Simulation summary

zinc-blende BP (F-43m), (110) surface, 9.6 Å film by r²SCAN → conduction band minimum below the vacuum level 5.03 eV
CaBi₂F₈(101) surface (I4/mmm), 10.0 Å film by HSE06 → conduction band minimum below the vacuum level 2.96 eV
B₂PSb(112̄0) surface (R3m), 3.5 Å film by TM → conduction band minimum below the vacuum level 4.14 eV
InSiTe₃, atomically thin sheet by PBEsol → conduction band minimum below the vacuum level 4.36 eV
Hg₃ZnSe₄(100) surface (I4̄2m), 6.0 Å film by PBEsol → conduction band minimum below the vacuum level 4.65 eV
RbSrCl₃(001) surface (Pnma), 11.4 Å film by r2SCAN+SOC → conduction band minimum below the vacuum level 1.72 eV
FeCN₂(112̄0) surface (P6₃/mmc), 6.1 Å film by HSE06 (remark: not the ground state; doubtful) → conduction band minimum below the vacuum level 3.69 eV
Bi₂O₂Se(100) surface (C2/c), 12.4 Å film by r2SCAN+D4 → conduction band minimum below the vacuum level 2.80 eV
MgCu₂SiSe₄(100) surface (I4̄2m), 14.2 Å film by r²SCAN → conduction band minimum below the vacuum level 4.74 eV
HgS (Pmmn), (100) surface, 8.4 Å film by SCAN+rVV10 → conduction band minimum below the vacuum level 4.98 eV
Ge₅Si₄C(112̄0) surface (R3m), 3.8 Å film by PBEsol → conduction band minimum below the vacuum level 4.47 eV
NaLiZnTe₂(112̄0) surface (P3m1), 8.8 Å film by optB88-vdW → conduction band minimum below the vacuum level 3.42 eV